crystal, symmetry, case, theory, remark, result
hafnia (HfO2), "Pca2_1, no. 29", "Co interstitial, in the lowest form on its migration path", DFT-HSE06, the supercell may bias an open shell's anisotropy; not checked against measurements, "lowest eigenvalue of the elastic dipole tensor in charge state 0 (positive for lattice expansion) 9.8 eV; P2 (q = 0), elastic dipole tensor eigenvalue with P1 ≤ P2 ≤ P3 (positive for expansion) 11.9 eV; P1 in the 0 charge state (elastic dipole principal values ordered P1 ≥ P2 ≥ P3, positive for dilatation of the crystal) 14.6 eV"
the aqueous equilibrium [SnCl(H2O)3]⁺ + Cl⁻ ⇌ [SnCl2(H2O)] + 2 H2O, -, -, PBE0-D3(BJ)/SMD//B3LYP-D4 with 12 explicit outer waters, the same calculation in ωB97M-V/SMD missed its lab check; the method's mean absolute error on like measurements is 3.3 log units, log10 of the complex formation constant at 25 °C 2.8
2H-MoTe2 (P63/mmc) with Sn on 4.17% of the Mo sites (5.4×10²⁰ cm⁻³), -, "bulk layered crystal, periodic array of neutral dopants, at the undoped r2SCAN+rVV10 lattice, no spin-orbit coupling", LAK on r2SCAN+rVV10 geometries, not checked against measurements, total spin moment per impurity 2 μ_B; local spin moment m_Sn -0.03 μ_B; magnetic moment on the atoms neighboring Sn -0.07 μ_B
the aqueous cleavage of the Si-N bond of Si(NH2)(OH)2-NHSiH3 (a cluster model of silicon nitride) by HF with HCl, -, "3 further explicit waters, etchant at 1 mol/L, its parts already together, associative path", PBE0-D3(BJ)/SMD//B3LYP-D4, "this method missed its lab check; the change with temperature is unreliable; probably overstates the barrier, as another protonated group would leave first; rough, as its top isn't a saddle; ωB97M-V's Si-N barriers are far below those from measured etch rates", per-bond log10 TST rate (rate in s⁻¹) for 1 M preassociated etchant at T = 80 °C 9.7
gaseous Ta(tBu)F4, -, name: (tert-butyl)tetrafluorotantalum, G0W0@ωB97X-D3(BJ)//ωB97X-D3(BJ), not checked against measurements, "binding energy of the occupied level numbered 1 from the HOMO, degenerate sets counted once 10.4 eV; binding energy of the occupied level numbered 2 from the HOMO, degenerate sets counted once 12.6 eV; binding energy of the occupied level numbered 3 from the HOMO, degenerate sets counted once 13.8 eV; binding energy of the occupied level numbered 4 from the HOMO, degenerate sets counted once 14.1 eV; binding energy of the occupied level numbered 5 from the HOMO, degenerate sets counted once 14.2 eV; binding energy of the occupied level numbered 6 from the HOMO, degenerate sets counted once 14.4 eV"
rhodium metal (Rh), "Fm-3m, no. 225", "randomly distributed I_Rh substitutional defects, 2.9 per 100 lattice sites", DFT-PBEsol, -, shortest I–I distance 3.13 Å; shortest I–Rh distance 2.55 Å; shortest Rh–Rh distance 2.60 Å
α-quartz SiO2(10-10) with 7.6 vicinal silanols per nm², -, "band of the Si-O stretch of O bonded to Hf and Si (mixed with the bend of OH bonded to Hf and Si; one mode per cell) at the reacting site after the step O-H* + HfCl4 → O-HfCl3* + HCl, 1.3 nm² cell", DFT-PBEsol, such values missed their lab check in r2SCAN+rVV10; the product may have lower forms, band position (harmonic approximation) 1043 cm⁻¹
layered hexagonal (held flat) BeO with Mg on 25% of the cation sites, -, "stress-free, one quasi-random Be36Mg12O48 cell", r2SCAN+rVV10, -, "effective coordination number (ECN) of Be 3.0; d_mean(Be), bond length 1.595 Å; effective coordination number (ECN) of Mg 4.1; d_mean(Mg), bond length 1.925 Å; effective coordination number (ECN) of O 2.6; d_mean(O), bond length 1.617 Å"
the reaction Si2H6* → SiH3SiH2* + H* on Ru(10-15) precovered with 2.4 Me-amd per nm², -, "1.69 nm² cell, Me-amd: N,N'-dimethylacetamidinate", rev-vdW-DF2, not checked against measurements; an adsorbate has partly split; an adsorbed state may be short-lived; it may split as it lands, reaction energy for separately adsorbed reactants and products -0.53 eV
a-InGaZnO (In:Ga:Zn = 2:1:3), -, "Ga atom (neighbours O at 1.81, 1.82, 1.83 and 2.00 Å; nearest metal In at 2.96 Å; 2.51 Å from the defect) at interstitial H (charge +1; as a hydroxyl; nearest metals Zn at 2.3 Å, Ga at 2.5 Å, Ga at 2.6 Å, In at 2.6 Å and In at 2.9 Å)", LAK ΔSCF on r2SCAN geometries, "not checked against measurements; a learned potential made the glass; without the cell's charged background, about 0.2 eV higher per unit of positive charge", ΔBE(Ga 2p) relative to the Ga mean in the defect-free film -0.16 eV
reaction Co(acac)3(g) + SiH4(g) → CoSi(s) + 9/2 C2H4(g) + 6 CO(g) + 7/2 H2(g), -, acac: acetylacetonate, r2SCAN+rVV10//rev-vdW-DF2, "this method missed its lab check, putting depositions too far uphill", "ΔEel for the reaction 11.31 eV; reaction free energy ΔG(T = 200 °C, pi = 1 bar for each gas) 1.41 eV; reaction free energy ΔG(T = 300 °C, pi = 1 bar for each gas) -0.40 eV; reaction free energy ΔG(T = 400 °C, pi = 1 bar for each gas) -2.20 eV"
"hydroxylated α-Al2O3(1-102), with 4.1 terminal OH and 4.1 bridging OH per nm², after adsorbing 4.9 HF per nm²", -, 1.22 nm² cell, HSE06//r2SCAN+rVV10, the starting surface has a lower form, vacuum-referenced VBM of the slab's upper half -7.87 eV; E_CBM − E_vac for the slab's top half -1.03 eV
the aqueous cleavage of the Ti-N bond of Ti(NH2)3-NHTi(NH2)3 (a cluster model of a nitrogen-rich nitride of Ti) by HF with H3O⁺, -, "3 further explicit waters, etchant at 1 mol/L, its parts already together, a path on which the metal first binds the new group", PBE0-D3(BJ)/SMD//B3LYP-D4, "this method missed its lab check; includes the metal's uptake of water; the metal may hold too few waters; forms with a further bridge, which can be much lower, were left out", "ΔG(INT) relative to isolated reactants (bond unbroken, new metal-bound group other than H₂O, T = 25 °C) -547.8 kJ/mol; Gibbs energy at 25 °C of the second transition state, where the titanium–nitrogen bond breaks, referenced to infinitely separated reactants -503.2 kJ/mol"
a-InGaZnO (In:Ga:Zn = 3:2:1), -, "O atom (neighbours Ga at 1.91 Å (which has 5 O), In at 2.12 Å (6 O), In at 2.22 Å (6 O), In at 2.45 Å (6 O)), defect-free, quenched sample 7, 1 eV broadening, energy scale calibrated to ZnO's measured peak", r2SCAN with a full core hole, not checked against measurements; a learned potential made the glass, O K-edge absorption cross section at the 1st of 3 peaks 0.86 Mb; maximum cross-section σ_max of O K-edge absorption peak 2 of 3 0.71 Mb; peak absorption cross section σ_peak at the oxygen K edge (3rd peak out of 3) 0.70 Mb
reaction MoH2Cp2* → MoH2(cyclo[CCHCHCHCH])(Cp)* + H* on Si-terminated tetragonal MoSi2(112) precovered with 7.3 H per nm², -, 1.65 nm² cell, rev-vdW-DF2, -, TS C···H distance (bond cleavage) 1.28 Å; magnitude of the TS imaginary frequency with the slab atoms held fixed 196 cm⁻¹; net Bader charge of the adsorbate at the transition state 0.13 e; ZPE correction to the forward barrier -0.12 eV
rhodium silicide (RhSi), "P2_13, no. 198", "B20 structure, in shear on (001) along [010], other stresses relaxed", RPBE, -, shear component of the Cauchy stress at an imposed shear strain of 1.4% 1.27 GPa; shear component of the Cauchy stress at an imposed shear strain of 3.5% 3.14 GPa; shear component of the Cauchy stress at an imposed shear strain of 7% 6.02 GPa; shear component of the Cauchy stress at an imposed shear strain of 10.5% 8.36 GPa; shear component of the Cauchy stress at an imposed shear strain of 12.2% 9.20 GPa; shear component of the Cauchy stress at an imposed shear strain of 14% 9.74 GPa